DFT results

Calculations on the TlDyTe2(01-12) surface (R-3m) (terminated by Te over TlDy, from the bulk band edges) with r2SCAN+rVV10 (remark: 4f levels left out) yield an E_vac − E_CBM of 4.12 eV.